Computed values

r²SCAN run on Zr2Ti2IrCu (P4/mmm) finished: average volume per atom = 17.3 Å3/atom
GGA-PBEsol run on CdBH5 (C2/c), -1.5% biaxial strain in the (001) plane finished: average volume per atom = 9.4 Å3/atom